DFT results

Formula, Space group, Case, Method, Result
CuAlGe, F-43m, -, r²SCAN, calculated energy band gap 0.00 eV
ZnCdSeTe, Cc, "(010) surface plane, 8.6 Å film", HISS, electron affinity 3.53 eV